DFT results

Calculations on the reaction in water in which H₂O₂, acting with HF, oxidizes the Si–Ge bond of SiH(OH)₂-GeH₃ (a molecular model of SiGe) (stepwise oxidation mechanism, with 3 additional explicit waters, etchant as a preformed complex at 1 M) with ωB97M-V/C-PCM//B3LYP-D4 (remark: this method missed its lab check) yield a Gibbs energy of the product complex relative to the separated reactants (25 °C) of -465.2 kJ/mol.